DFT results

Task: estimate the r²SCAN result for the monoclinic Ag2GaAl6 (100) surface (C2/m, #12) (slab thickness = 4.2 Å).
Answer: mean nearest-neighbour distance 2.819 Å, film thickness t from the outermost nuclear positions 2.824 Å and minimum interatomic distance 2.798 Å

Q: What does HSE give for the (100) surface of In5GaP6 (C2) (6.2 Å film)?
A: The mean nearest-neighbour distance is 2.474 Å, the film thickness t from the outermost nuclear positions is 4.601 Å and the minimum interatomic distance is 2.412 Å.

Task: estimate the HSE result for the (11-20) surface of CsYbS2 (R-3m) (7.9 Å film).
Answer: mean nearest-neighbour distance 2.808 Å, film thickness t from the outermost nuclear positions 7.147 Å and minimum interatomic distance 2.523 Å

Q: What does r²SCAN give for the orthorhombic Pd8CuSi2 (001) surface (Immm, #71) (slab thickness = 17.1 Å)?
A: The mean nearest-neighbour distance is 2.506 Å, the film thickness t from the outermost nuclear positions is 15.43 Å and the minimum interatomic distance is 2.377 Å.

Q: What does r²SCAN give for the tetragonal BaPd2SnSb (100) surface (P4/nmm, #129) (slab thickness = 9.3 Å)?
A: The mean nearest-neighbour distance is 2.788 Å, the film thickness t from the outermost nuclear positions is 7.434 Å and the minimum interatomic distance is 2.627 Å.

Q: What does HSE give for the orthorhombic ZnSe (100) surface (Pmmn, #59) (slab thickness = 6.0 Å)?
A: The mean nearest-neighbour distance is 2.422 Å, the film thickness t from the outermost nuclear positions is 4.321 Å and the minimum interatomic distance is 2.395 Å.

Q: What does GGA-PBEsol give for the orthorhombic UAl4 (100) surface (Imma, #74) (slab thickness = 6.5 Å) (remark: not the ground state)?
A: The mean nearest-neighbour distance is 2.771 Å, the film thickness t from the outermost nuclear positions is 4.599 Å and the minimum interatomic distance is 2.653 Å.

Q: What does GGA-PBEsol give for a slab cut parallel to the (110) plane of LaO (~10 Å thick, outermost La replaced by Er)?
A: The mean nearest-neighbour distance is 2.218 Å, the vertical distance between the top and bottom atoms is 8.570 Å and the shortest interatomic distance between a substituted site and the remainder of the film is 2.119 Å.

Task: estimate the GGA-PBEsol result for the orthorhombic Cu2NiO3 (010) surface (Pmmn, #59) (slab thickness = 14.0 Å) (remark: not the ground state).
Answer: mean nearest-neighbour distance 1.943 Å, film thickness t from the outermost nuclear positions 12.15 Å and minimum interatomic distance 1.895 Å

Task: estimate the GGA-PBEsol result for a slab cut parallel to the (001) plane of MoCoGe (roughly 14 angstroms thick, using the ordered phase's crystallographic axes, outermost molybdenum atoms replaced by tantalum).
Answer: mean nearest-neighbour distance 2.396 Å, vertical distance between the top and bottom atoms 12.79 Å and shortest interatomic distance between a substituted site and the remainder of the film 2.522 Å

Q: What does GGA-PBEsol give for the (110) surface of In3SnBi (C2/m) (8.3 Å film)?
A: The mean nearest-neighbour distance is 3.049 Å, the film thickness t from the outermost nuclear positions is 6.627 Å and the minimum interatomic distance is 2.945 Å.

Q: What does r²SCAN give for the orthorhombic NiSi (100) surface (Pmmn, #59) (slab thickness = 7.4 Å)?
A: The mean nearest-neighbour distance is 2.293 Å, the film thickness t from the outermost nuclear positions is 5.811 Å and the minimum interatomic distance is 2.253 Å.

Task: estimate the r²SCAN result for the (10-10) surface of La3ZnIn2 (P-3m1) (9.4 Å film).
Answer: mean nearest-neighbour distance 3.222 Å, film thickness t from the outermost nuclear positions 7.555 Å and minimum interatomic distance 3.162 Å

Q: What does r²SCAN give for the monoclinic Pt4CuSn (100) surface (C2/m, #12) (slab thickness = 8.8 Å)?
A: The mean nearest-neighbour distance is 2.649 Å, the film thickness t from the outermost nuclear positions is 7.069 Å and the minimum interatomic distance is 2.628 Å.

Task: estimate the GGA-PBEsol result for a slab cut parallel to the (110) plane of TiRuIrAl (~11 Å thick, outermost Al replaced by Ga).
Answer: mean nearest-neighbour distance 2.553 Å, vertical distance between the top and bottom atoms 8.962 Å and shortest interatomic distance between a substituted site and the remainder of the film 2.596 Å

Task: estimate the GGA-PBEsol result for the rhombohedral V2GaC (11-20) surface (R3m, #160) (slab thickness = 4.3 Å).
Answer: mean nearest-neighbour distance 2.085 Å, film thickness t from the outermost nuclear positions 2.980 Å and minimum interatomic distance 1.904 Å

Task: estimate the HSE06+D3 result for a 2D form of monoclinic PoHgSe2 (C2/m, #12) (3L).
Answer: mean nearest-neighbour distance 2.587 Å, vertical distance between the top and bottom atoms 10.48 Å and mean layer spacing 3.911 Å

Q: What does r²SCAN give for the tetragonal Au2AgIn (100) surface (I-4m2, #119) (slab thickness = 10.2 Å)?
A: The mean nearest-neighbour distance is 2.870 Å, the film thickness t from the outermost nuclear positions is 8.648 Å and the minimum interatomic distance is 2.811 Å.

Task: estimate the r²SCAN result for the (101) surface of Ti2WGe2 (P4/mbm) (12.3 Å film).
Answer: mean nearest-neighbour distance 2.529 Å, film thickness t from the outermost nuclear positions 11.92 Å and minimum interatomic distance 2.462 Å

Task: estimate the HSE result for the (010) surface of Ag2CdSiS3Se (Cm) (15.7 Å film).
Answer: mean nearest-neighbour distance 2.297 Å, film thickness t from the outermost nuclear positions 15.59 Å and minimum interatomic distance 2.059 Å

Q: What does GGA-PBEsol give for the hexagonal AuInBi (11-20) surface (P6_3mc, #186) (slab thickness = 4.5 Å)?
A: The mean nearest-neighbour distance is 2.711 Å, the film thickness t from the outermost nuclear positions is 2.777 Å and the minimum interatomic distance is 2.687 Å.

Task: estimate the GGA-PBEsol result for the tetragonal Co8Au (001) surface (I4/mmm, #139) (slab thickness = 5.3 Å).
Answer: mean nearest-neighbour distance 2.366 Å, film thickness t from the outermost nuclear positions 3.943 Å and minimum interatomic distance 2.327 Å

Q: What does r²SCAN give for the tetragonal CaCo2Sn2 (100) surface (I4/mmm, #139) (slab thickness = 4.2 Å)?
A: The mean nearest-neighbour distance is 2.581 Å, the film thickness t from the outermost nuclear positions is 3.170 Å and the minimum interatomic distance is 2.416 Å.

Task: estimate the r²SCAN result for the half-Heusler ScPtSn (110) surface (slab thickness = 11.2 Å).
Answer: mean nearest-neighbour distance 2.686 Å, film thickness t from the outermost nuclear positions 9.121 Å and minimum interatomic distance 2.619 Å